Calculated properties

MgAl₂O₄ spinel, bismuth-for-magnesium substitution | r2SCAN | QTAIM charge of the Bi atom with the defect in the +3 charge state 2.48 e | QTAIM charge of the Bi atom with the defect in the +2 charge state 2.18 e | QTAIM charge of the Bi atom with the defect in the +1 charge state 1.97 e | QTAIM charge of the Bi atom with the defect in the 0 charge state 1.37 e | QTAIM charge of the Bi atom with the defect in the -1 charge state 0.75 e